DFT results

Formula & Symmetry & Method & Result \\
\hline
rhombohedral TlDySe2 & R-3m & DFT (r2SCAN) & formation energy -1.61 eV per atom \\
(110) orthorhombic La3AlO6 surface & Cmc21 & HSE06, as a correction to r2SCAN+rVV10 & ionisation energy by HSE06 5.60 eV; electron affinity by HSE06 -0.22 eV \\